DFT results

According to r²SCAN, Pd₂CuAl (I4/mmm) has a calculated density of 9.278 g/cm3, an average nearest-neighbour interatomic distance of 2.619 Å, a cell length a of 4.022 Å, a c lattice constant of 6.712 Å and an average distance from the Pd site to its 12 nearest neighbors of 2.694 Å. According to r²SCAN, HfGe₃O₈ (C2/m) has a calculated density of 7.188 g/cm3, an average nearest-neighbour interatomic distance of 1.906 Å, a cell length a of 8.967 Å, a unit-cell parameter b of 5.972 Å, a c lattice constant of 4.526 Å and a conventional unit-cell parameter β of 91.14 deg. At the HSE level, KRbIn₂As₂O (Cm) shows a calculated density of 4.530 g/cm3, an average nearest-neighbour interatomic distance of 2.526 Å, a cell length a of 12.99 Å, a unit-cell parameter b of 4.278 Å, a c lattice constant of 8.001 Å and a conventional unit-cell parameter β of 121.0 deg. In the lab, Ba3As2 (phase not stated) shows a density of 4.1 g/cm³ (288 K). According to GGA-PBEsol, Ba3As2 (P-3m1) has a calculated density of 5.106 g/cm3, an average nearest-neighbour interatomic distance of 3.306 Å, a cell length a of 5.537 Å, a c lattice constant of 6.881 Å and an average first-shell bond length around the Ba site of 3.380 Å. At the GGA-PBEsol level, In2SnTe3S2 (P1) shows a calculated density of 4.584 g/cm3, an average nearest-neighbour interatomic distance of 2.599 Å, a cell length a of 6.815 Å, a unit-cell parameter b of 7.089 Å, a c lattice constant of 7.280 Å and an average bond length from S to its 2 closest atoms of 2.495 Å. According to GGA-PBEsol, Mn₃Rh (Pm-3m) (+0.75% biaxial strain in the (001) plane) (remark: doubtful) has a calculated density of 9.561 g/cm3, an average nearest-neighbour interatomic distance of 2.530 Å, a shortest bond length from Mn to its first coordination sphere of 2.530 Å, a d_max from Mn to its first coordination shell of 2.549 Å and a strain along the (001) plane normal of 2.217 %. At the r²SCAN level, Pd₃Zn (P-6m2) shows a calculated density of 10.94 g/cm3, an average nearest-neighbour interatomic distance of 2.630 Å, a cell length a of 2.795 Å, a c lattice constant of 8.626 Å and an average distance from the Pd site to its 12 nearest neighbors of 2.765 Å. At the r²SCAN level, Ga₂BiSbO₈ (Immm) shows a calculated density of 7.368 g/cm3, an average nearest-neighbour interatomic distance of 1.993 Å, a cell length a of 6.284 Å, a unit-cell parameter b of 6.462 Å, a c lattice constant of 6.639 Å and an average distance from the Ga site to its 6 nearest neighbors of 1.992 Å. At the r²SCAN level, ordered HgSe₀.₆Te₀.₄ (C2/m) shows a calculated density of 9.647 g/cm3, an average nearest-neighbour interatomic distance of 2.821 Å, a cell length a of 13.89 Å, a unit-cell parameter b of 4.117 Å, a c lattice constant of 10.27 Å and a conventional unit-cell parameter β of 118.8 deg. Experimentally, BaS2 (YbS2 type, C2/c) has a density of 3.84 g/cm³ (single crystal, X-ray density, X-ray diffraction). According to r²SCAN, BaS2 (I4/mcm) has a calculated density of 4.027 g/cm3, an average nearest-neighbour interatomic distance of 2.494 Å, a cell length a of 6.363 Å, a c lattice constant of 8.208 Å and an average distance from the Ba site to its 8 nearest neighbors of 3.272 Å. At the HSE level, CaSrNF (R3m) shows a calculated density of 3.724 g/cm3, an average nearest-neighbour interatomic distance of 2.507 Å, a cell length a of 3.615 Å, a c lattice constant of 18.99 Å and an average distance from the Ca site to its 3 nearest neighbors of 2.403 Å. At the r²SCAN level, KRbAuBr₃Cl (Pm) shows a calculated density of 4.073 g/cm3, an average nearest-neighbour interatomic distance of 2.750 Å, a cell length a of 7.377 Å, a unit-cell parameter b of 4.325 Å, a c lattice constant of 7.631 Å and a conventional unit-cell parameter β of 92.34 deg.